| Compound | Space group | Theory | Result |
|---|---|---|---|
| Tb3CuSnSe7 | P63 | r2SCAN meta-GGA | V_zz(Cu) 8.15 ×10²¹ V/m²; electric field gradient asymmetry η at the copper nucleus 0.00; magnitude of e²qQ/h at the Cu site 43.4 MHz; frequency of the uppermost Cu NQR line 21.7 MHz; V_zz(Sn) -2.01 ×10²¹ V/m²; electric field gradient asymmetry η at the tin nucleus 0.00 |
| C16H15NO3S | No. 2 | r²SCAN+rVV10 | V_zz(N) -8.54 ×10²¹ V/m²; electric field gradient asymmetry η at the nitrogen nucleus 0.21; magnitude of e²qQ/h at the N site 4.22 MHz; frequency of the uppermost N NQR line 3.38 MHz; V_zz(S) 6.10 ×10²¹ V/m²; electric field gradient asymmetry η at the sulfur nucleus 0.22 |
| BaYAg2 | No. 123 | r2SCAN meta-GGA | V_zz(Ag) -1.64 ×10²¹ V/m²; electric field gradient asymmetry η at the silver nucleus 0.00 |
| Ti6CN5 | No. 12 | r2SCAN meta-GGA | V_zz(C) -0.18 ×10²¹ V/m²; electric field gradient asymmetry η at the carbon nucleus 0.23 |
| In2NbCl4F2 | C2/m | r²SCAN+rVV10 | V_zz(In) -2.17 ×10²¹ V/m²; electric field gradient asymmetry η at the indium nucleus 0.09; magnitude of e²qQ/h at the In site 40.5 MHz; frequency of the uppermost In NQR line 6.74 MHz; V_zz(Nb) -4.14 ×10²¹ V/m²; electric field gradient asymmetry η at the niobium nucleus 0.09 |
| Ba2Pd4AlSn | P-3m1 | r2SCAN meta-GGA | V_zz(Ba) -15.4 ×10²¹ V/m²; electric field gradient asymmetry η at the barium nucleus 0.00; magnitude of e²qQ/h at the Ba site 87.7 MHz; frequency of the uppermost Ba NQR line 43.8 MHz; V_zz(Al) 3.46 ×10²¹ V/m²; electric field gradient asymmetry η at the aluminum nucleus 0.00 |
| Ca4YMg5 | No. 123 | r2SCAN meta-GGA | V_zz(Y) 2.91 ×10²¹ V/m²; electric field gradient asymmetry η at the yttrium nucleus 0.00 |
| C6H11BrN2O | No. 2 | r²SCAN+rVV10 | V_zz(O) -15.0 ×10²¹ V/m²; electric field gradient asymmetry η at the oxygen nucleus 0.76; magnitude of e²qQ/h at the O site 9.26 MHz; frequency of the uppermost O NQR line 2.55 MHz; V_zz(Br) -1.95 ×10²¹ V/m²; electric field gradient asymmetry η at the bromine nucleus 0.91 |
| LaC | No. 12 | r2SCAN meta-GGA | V_zz(La) 7.43 ×10²¹ V/m²; electric field gradient asymmetry η at the lanthanum nucleus 0.38; magnitude of e²qQ/h at the La site 37.0 MHz; frequency of the uppermost La NQR line 7.81 MHz; V_zz(C) -2.95 ×10²¹ V/m²; electric field gradient asymmetry η at the carbon nucleus 0.02 |
| Cr2Ni9Zn | P4/mmm | r2SCAN meta-GGA | V_zz(Cr) 0.50 ×10²¹ V/m²; electric field gradient asymmetry η at the chromium nucleus 0.00; magnitude of e²qQ/h at the Cr site 1.80 MHz; frequency of the uppermost Cr NQR line 0.899 MHz; V_zz(Zn) 0.28 ×10²¹ V/m²; electric field gradient asymmetry η at the zinc nucleus 0.00 |
| Ba2InSn8 | No. 2 | r2SCAN meta-GGA | V_zz(Ba) 4.19 ×10²¹ V/m²; electric field gradient asymmetry η at the barium nucleus 0.74; magnitude of e²qQ/h at the Ba site 23.9 MHz; frequency of the uppermost Ba NQR line 13.0 MHz; V_zz(In) -16.5 ×10²¹ V/m²; electric field gradient asymmetry η at the indium nucleus 0.41 |
| Hf3ZrZnGa11 | No. 99 | r2SCAN meta-GGA | V_zz(Zr) 0.21 ×10²¹ V/m²; electric field gradient asymmetry η at the zirconium nucleus 0.00; magnitude of e²qQ/h at the Zr site 0.912 MHz; frequency of the uppermost Zr NQR line 0.274 MHz; V_zz(Zn) 5.14 ×10²¹ V/m²; electric field gradient asymmetry η at the zinc nucleus 0.00 |
| BaRh2Cu | R-3m | r2SCAN meta-GGA | V_zz(Ba) -13.2 ×10²¹ V/m²; electric field gradient asymmetry η at the barium nucleus 0.00; magnitude of e²qQ/h at the Ba site 75.3 MHz; frequency of the uppermost Ba NQR line 37.7 MHz; V_zz(Rh) -2.49 ×10²¹ V/m²; electric field gradient asymmetry η at the rhodium nucleus 0.00 |
| Cu2PtO4 | No. 12 | r²SCAN+U | V_zz(Cu) 17.2 ×10²¹ V/m²; electric field gradient asymmetry η at the copper nucleus 0.26; magnitude of e²qQ/h at the Cu site 91.3 MHz; frequency of the uppermost Cu NQR line 46.2 MHz |
| Cs2K4Zn2O5 | No. 12 | r2SCAN meta-GGA | V_zz(Cs) -10.2 ×10²¹ V/m²; electric field gradient asymmetry η at the cesium nucleus 0.61; magnitude of e²qQ/h at the Cs site 0.845 MHz; frequency of the uppermost Cs NQR line 0.174 MHz; V_zz(Zn) 20.5 ×10²¹ V/m²; electric field gradient asymmetry η at the zinc nucleus 0.27 |
| Li4FePo3O12 | No. 3 | r2SCAN meta-GGA | V_zz(Fe) -1.88 ×10²¹ V/m²; electric field gradient asymmetry η at the iron nucleus 0.33 |
| Cu5Zn | No. 38 | r2SCAN meta-GGA | V_zz(Zn) 1.15 ×10²¹ V/m²; electric field gradient asymmetry η at the zinc nucleus 0.21; magnitude of e²qQ/h at the Zn site 3.39 MHz; frequency of the uppermost Zn NQR line 1.01 MHz |
| Mg5Au2Ge | No. 55 | r2SCAN meta-GGA | V_zz(Ge) 10.4 ×10²¹ V/m²; electric field gradient asymmetry η at the germanium nucleus 0.42; magnitude of e²qQ/h at the Ge site 49.3 MHz; frequency of the uppermost Ge NQR line 8.09 MHz |
| C16H8F6O2 | No. 14 | r²SCAN+rVV10 | V_zz(O) 14.7 ×10²¹ V/m²; electric field gradient asymmetry η at the oxygen nucleus 0.86; magnitude of e²qQ/h at the O site 9.12 MHz; frequency of the uppermost O NQR line 2.47 MHz |
| Mn3Sb2 | No. 166 | r2SCAN meta-GGA | V_zz(Mn) -4.12 ×10²¹ V/m²; electric field gradient asymmetry η at the manganese nucleus 0.10; magnitude of e²qQ/h at the Mn site 32.9 MHz; frequency of the uppermost Mn NQR line 9.85 MHz |
| CoGeRuO6 | P-31c | r²SCAN+U | V_zz(O) -4.70 ×10²¹ V/m²; electric field gradient asymmetry η at the oxygen nucleus 0.28; magnitude of e²qQ/h at the O site 2.91 MHz; frequency of the uppermost O NQR line 0.861 MHz |
| Sr2AgSn6 | No. 38 | r2SCAN meta-GGA | V_zz(Ag) -4.63 ×10²¹ V/m²; electric field gradient asymmetry η at the silver nucleus 0.29 |
| NbPtSe4 | No. 8 | r²SCAN+rVV10 | V_zz(Nb) -6.72 ×10²¹ V/m²; electric field gradient asymmetry η at the niobium nucleus 0.03; magnitude of e²qQ/h at the Nb site 52.0 MHz; frequency of the uppermost Nb NQR line 8.66 MHz |
| wurtzite-derived beryllium silicon nitride | - | r2SCAN meta-GGA | V_zz(Be) -0.048 ×10²¹ V/m²; electric field gradient asymmetry η at the beryllium nucleus 0.49; magnitude of e²qQ/h at the Be site 0.061 MHz; frequency of the uppermost Be NQR line 0.032 MHz; V_zz(Si) -0.63 ×10²¹ V/m²; electric field gradient asymmetry η at the silicon nucleus 0.44 |